Calculated properties

r2SCAN predicts that diffusion of the Al_i defect along the Σ = 5 (310)[001] symmetric tilt CSL boundary in RuAl of the CsCl structure type (remark: not checked against measurements; the defect's lowest form includes an antisite, and might come apart) has a segregation energy of the defect from the RuAl lattice interior (negative = trapped at the boundary) of -3.81 eV.
r2SCAN gives c-Ge (Fd-3m) at a substitutional Bi doping level of 6.8×10²⁰ cm⁻³ (atomic fraction 1.56%) (regularly spaced neutral dopants, constrained to the pristine r2SCAN cell, no SO coupling, CBM assigned to the L point) (remark: not checked against measurements) a Fermi level relative to the conduction band minimum in the rigid-band model of the undoped host with the same number of electrons of 0.409 eV and a density of states at E$_F$ with the host bands unperturbed and E$_F$ shifted to give the same electron concentration of 4.4e+21 per eV per cm³.
HSE06 gives pyrite-type SiP$_2$ (space group Pa$\bar{3}$, #205) (r2SCAN-relaxed structure) a Sharvin conductance per unit area through the (001) plane of 0.117 ×10¹⁵ S/m², a Sharvin conductance per unit area through the (110) plane of 0.123 ×10¹⁵ S/m² and a Sharvin conductance per unit area through the (111) plane of 0.124 ×10¹⁵ S/m².
PBEsol gives AlN:As (wurtzite, 8.33% of anion sites substituted) (fully relaxed Al$_{48}$N$_{44}$As$_4$ supercell, single-domain) (remark: not checked against measurements) an elastic stiffness constant C$_{11}$ of 332 GPa, an elastic stiffness constant C$_{12}$ of 128 GPa, an elastic stiffness constant C$_{13}$ of 92 GPa, an elastic stiffness constant C$_{33}$ of 340 GPa and an elastic stiffness constant C$_{44}$ of 96 GPa.
r2SCAN gives the 12 non-hydroxyl O atoms (those within 4 Å of the defect) at interstitial H (charge +1; as a hydroxyl; nearest metals Zn at 2.5 Å, Ga at 2.6 Å, In at 2.6 Å, Zn at 2.9 Å and In at 3.1 Å) in non-crystalline InGaZnO$_4$ formed by cooling at 270 kelvin per picosecond (remark: not checked against measurements; a learned potential made the glass; without the cell's charged background, about 0.2 eV higher per unit of positive charge) a mean initial-state ΔE$_B$(O 1s) relative to the same atoms with no defect of 0.04 eV.
PBE0-D3(BJ)//ωB97X-D3(BJ) gives gaseous ZrCl3(NMe2) (name: trichloro(dimethylamido)zirconium) (remark: not checked against measurements; a structure keeps a stray imaginary mode) an adiabatic IP of 8.41 eV.
transition-state theory on RPBE//r2SCAN+rVV10 gives the reaction H2O(g) → OH* + H* (dissociative adsorption) at neighbouring atoms of two dimers in one row (bare Ge and bare Ge) on clean Si(001)-2×1 (2.36 nm² cell) (remark: r2SCAN+rVV10 missed its lab check on barriers; a state with two lone dangling bonds may have a lower, spin-polarized form; the adsorbed state is at another site) a log k (base 10, s⁻¹) referenced to the adsorbed state, T = 400 °C of 5.5, a log k (base 10, s⁻¹) referenced to the adsorbed state, T = 600 °C of 7.1 and a log k (base 10, s⁻¹) referenced to the adsorbed state, T = 800 °C of 8.1.
ωB97M-V//ωB97X-D3(BJ) predicts that the reactant complex of the gas-phase reaction Hf(CH3O)3Cp + SiH3NHSiH3 → Hf(N(SiH3)2)(CH3O)2Cp + CH3OH (singlet; second reactant: a molecular model of an imide bridge; surface modeled: silicon nitride) (remark: not checked against measurements) has a H$_{rel}$ (298 K, separated reactants as zero) of -41.0 kJ/mol.
r2SCAN+rVV10//rev-vdW-DF2 gives the reaction CF3CO* → CF3* + CO* on Rh(111) (remark: the same calculation in rev-vdW-DF2 missed its lab check; the slab's lower magnetic state isn't used) a barrier height from the adsorbed reactant to the transition state of 1.41 eV.
r2SCAN-D4//ωB97X-D3(BJ) gives e + TaCl$_5$(CO) → CO + TaCl$_5$+ + 2e (dissociative ionization, gas phase) (remark: not checked against measurements) a thermochemical reaction threshold ΔE(0 K) of 10.53 eV.
r2SCAN predicts that a free-standing 1.12 nm thick (10-10) film of MoP (space group P-6m2) (8 atomic layers, unlike faces with the top one P-terminated, with 9.7 Cl atoms/nm² adsorbed in an ordered layer on the top face) has an optimized spacing between layers 1 and 2, counted from the top surface of 1.072 Å, an optimized spacing between layers 2 and 3, counted from the top surface of 1.837 Å and an optimized spacing between layers 3 and 4, counted from the top surface of 0.910 Å.
PBE0-D3(BJ)//ωB97X-D3(BJ) gives the electron-impact fragmentation of TeCl$_4$ gas into the cation TeCl$_3$⁺ and the atomic anion Cl⁻ (remark: not checked against measurements) a thermochemical reaction threshold ΔE(0 K) of 6.81 eV.
HSE06 ΔSCF gives the mean line of the regular Al atoms inside the amorphous Al2O3 in a stack of a-Al$_2$O$_3$/($\bar{2}$01) β-Ga$_2$O$_3$ heterostructure (remark: one small model of the interface; the glass has partly ordered) a core-level Al 2p binding energy (from the valence band maximum of β-Ga2O3, calibrated to one measured line) of 71.38 eV.
PW6B95-D3(BJ)//ωB97X-D3(BJ) predicts that an intermediate of the gas-phase oxidative addition Co(CO)3 + SiH2Cl2 → CoH(SiHCl2)(CO)3 (doublet, with both the old and the new bonds, off the path) (remark: not checked against measurements) has a H$_{rel}$ (298 K, separated reactants as zero) of -34.8 kJ/mol.
ωB97M-V//ωB97X-D3(BJ) gives the gas-phase dissociation GeCl2(OEt)⁻ → GeCl2⁻ + OEt (remark: not checked against measurements; a structure keeps a stray imaginary mode) a ΔE$_{diss}$(0 K) of 3.73 eV.
rev-vdW-DF2 gives the elementary step MoNCl$_3$* → MoCl$_3$* + N* over Mo/N-terminated β-Mo$_2$N(001) (remark: this method missed its lab check; a lower path, on which other bonds change too, may exist; a much lower path may exist) a barrier height from the adsorbed reactant to the transition state of 1.72 eV.
r2SCAN gives wurtzite AlN ((0001) film at +3% biaxial strain, single domain) (remark: not checked against measurements) a clamped-film piezoelectric coefficient d$_{33}$,f along the film normal of 7.08 pm/V.
r2SCAN on r2SCAN+rVV10 geometries gives the reaction Ta-O + H2 → Ta-H + H-O of one molecule with one Ta-O bond in glassy Ta$_2$O$_5$ (attack on Ta bonded to 6 O, cleaving one typical 2.05 Å bond to O that links 3 Ta, at 108° and 124° to that bond) (remark: barely checked against measurements; a learned potential made the glass; probably about 0.2 eV too low, to judge by coupled cluster on molecules; the search is unsure in glasses with a metal; reducing the cations instead may be far more favourable; the attacked bond doesn't fully break; a higher saddle may lie on the way) a barrier height ΔE‡ relative to the infinitely separated molecule and glass of 2.00 eV and a reaction barrier measured from the molecule's most stable state beside the bond of 1.33 eV.
PBE0-D3(BJ) predicts that the gas-phase reaction RuCp2 + H2 → RuCpH + CpH has an imaginary frequency of the transition state (absolute value) of 668 cm^-1, a H-H distance of the breaking bond at the TS of 1.766 Å, a Ru-C distance of the breaking bond at the TS of 2.322 Å, a d$_{TS}$(C-H), forming bond of 1.640 Å and a d$_{TS}$(Ru-H), forming bond of 1.580 Å.
LAK on r2SCAN geometries predicts that Ga-doped 4H-SiC (P6₃mc, 1.0×10²¹ cm⁻³, 2.08% of C sites substituted) (neutral dopant in a periodic supercell, hexagonal site with 4 Si neighbors, undoped r2SCAN lattice parameters, 3m site symmetry, without SOC) (remark: not checked against measurements; another form is close in energy, and other methods may prefer it) has an energy shift of the lowest minority-spin split CBM level relative to the undoped host of -0.154 eV, a weight of the conduction band minimum (CBM) state in its lowest split level, minority spin of 29 %, a shift of the second-lowest minority-spin CBM-derived level upon doping of 0.059 eV and a minority-spin spectral weight of the second-lowest level of the split conduction band edge of 65 %.
HSE06 (relaxed in HSE06) predicts that hydrogen interstitial (H_i) in a-In-Ga-Zn-O with In:Ga:Zn = 1:1:2 (site average) (remark: a learned potential made the glass; not checked against measurements; the RPA puts such levels lower in energy; some of its traps are shallow in r2SCAN, and may ionise in a larger cell) has an E$_c$ − ε(+1/−1) of -0.60 eV and an energy separation E$_C$ − E$_T$ for the +1/-1 transition, each charge state having made any downhill hop of -0.63 eV.
RPBE on r2SCAN geometries predicts that one impact of a neutral 50 eV Ar atom on bare Si(100) p(2x2) slab with tilted dimers (incident at 75° from the normal, on a line that passes 0.90 Å from Si at the top and 1.96 Å from Si 0.7 Å below the top, slab at 0 K, at the moment of the greatest force on the projectile) (remark: not checked against measurements; one trajectory, not a mean) has a potential energy V (zero for the slab at rest with the projectile far away) of 9.97 eV.
transition-state theory on rev-vdW-DF2//r2SCAN+rVV10 gives the reaction AlMe2(OiPr) → AlMe(OiPr)* + Me* (AlMe2(OiPr) = isopropoxodimethylaluminium) at a full inhibitor layer of acetic acid (bound by AcOH → C2H3O2* + ½ H2; 7.6 per nm²) on clean (0001) surface of ruthenium (surface cell area 1.57 nm², p = 10 Pa) (remark: not checked against measurements; from a constrained structure, not a true saddle; the final products' energy is unknown; with estimated vibrations) a log10(r$_{net}$ / s⁻¹) per site at 150 °C, competing reactions neglected of -46.3, a log10(r$_{net}$ / s⁻¹) per site at 250 °C, competing reactions neglected of -37.9 and a log10(r$_{net}$ / s⁻¹) per site at 350 °C, competing reactions neglected of -32.2.
optB88-vdW//r2SCAN+rVV10 gives trimethylgallium adsorbed on non-crystalline Al$_2$O$_3$ with 7.2 surface OH groups per square nanometer (in-plane cell area 1.11 nm²) (remark: not checked against measurements; includes a surface proton's move; one patch of a glass that a learned potential made; the slab has a lower form) an energy change on adsorption of the intact molecule (negative if bound) of -1.25 eV.
HSE06 predicts that an Ag-on-Si substitution (Ag$_{Si}$) in α-quartz SiO$_2$ (space group P3$_2$21, #154) (charge -2, spin 1/2, about C2 symmetry, nucleus: Si with 4 O at 1.59 to 1.62 Å, 6.23 Å from the atom with the most spin, mean of 2 alike) has an integrated spin magnetization in the atom's Voronoi volume of 0.000 electrons.
HISS predicts that a C dangling bond (backed by three Si, a C adatom over a second-layer C) with added H near the interface of SiO2 on the polar faces of 4H-SiC (model 2) (0.4 Å into the amorphous SiO$_2$ from interface 1, the Si face (0001) of 4H-SiC against SiO$_2$) (remark: one site in one model; a lower structure may be missing; the same calculation in HSE06 missed its lab check) has a hydrogen binding energy (positive when bound, relative to the free atom) for a charge-conserving reaction at q = 0 of 4.71 eV, a binding energy with respect to free atomic hydrogen for a mid-gap Fermi level in 4H-SiC (positive means favourable) of 3.67 eV and a H removal energy referenced to the free atom at E$_F$ = E$_v$ + E$_g$ of 4H-SiC (positive if bound) of 4.71 eV.
r2SCAN gives orthorhombic (oIII, Pca2_1) ZrO$_2$ with 1.56% of its oxygen sites left vacant without charge compensation (-2% biaxially strained single-domain (001) film, Zr$_{32}$O$_{63}$ cell, axes 1 and 3 along the long axis and the fluorite-referenced polarization, respectively) (remark: not checked against measurements) a clamped-film piezoelectric coefficient d$_{33}$,f along the film normal of -2.48 pm/V.
r2SCAN-D4//ωB97X-D3(BJ) gives the gas-phase ion-pair process e⁻ + MoO$_2$(NH$_2$) → MoO$_2$⁺ + NH$_2$⁻ + e⁻ (remark: not checked against measurements) a thermochemical reaction threshold ΔE(0 K) of 12.24 eV.
r2SCAN predicts that wurtzite-type AlN with magnesium substituted on 8.33% and zirconium on 8.33% of the cation sites (stress-free, Al$_{40}$Mg$_4$Zr$_4$N$_{48}$ SQS supercell, one configuration) has a κ$_⊥$ (static, perpendicular to c, fixed strain) of 8.62 and a static k value along c at fixed strain of 11.17.
HISS gives fluorine substituting for oxygen in amorphous indium gallium zinc oxide (In:Ga:Zn = 10:1:1) (O site, original bond lengths 1.84 Å (Ga), 2.04 Å (In), 2.14 Å (In), Fermi energy at the CBM, relative to ½F$_2$ and ½O$_2$) (remark: a learned potential made the glass; not checked against measurements; one site in one model; includes a lasting rearrangement of the glass) an energy of formation for charge state -1 of 0.43 eV.
RPBE on r2SCAN geometries predicts that Co on Cu's site at the coherent twin boundary on (111) in cubic Cu (space group Fm$\bar{3}$m, #225) (remark: not checked against measurements) has a segregation energy at the site closest to the fault plane (negative = bound) of 0.049 eV and a ΔE$_{seg}$ (most favorable site near the fault, negative = segregation favored) of -0.002 eV.
r2SCAN+rVV10//rev-vdW-DF2 gives cyclo[CH(SiCl2)CHCHCHCH] adsorbed on Si-terminated C49-TiSi2(021) (axes a < c < b) (remark: the same calculation in rev-vdW-DF2 missed its lab check) an E$_{form}$ using HCl, SiH$_4$, CH$_4$ and H$_2$ gases as references of 3.56 eV.